Computed values

ordered Sc0.75In0.25N (space group Pm-3m), at 20 GPa by DFT (LDA) -> a 4.365 Å, ρ 6.105 g/cm3, mean distance to the closest neighbouring atom 2.182 Å, shortest N–X distance (X in the first shell) 2.182 Å, maximum distance from N to its first-shell neighbors 2.182 Å, ΔV/V0 -7.463 %
SrPbTi2O6 (space group I-42m), -0.5% biaxial strain in the (001) plane by DFT-PBEsol -> a 5.490 Å, c 7.872 Å, ρ 6.810 g/cm3, mean distance to the closest neighbouring atom 2.091 Å, shortest Sr–X distance (X in the first shell) 2.634 Å, maximum distance from Sr to its first-shell neighbors 2.901 Å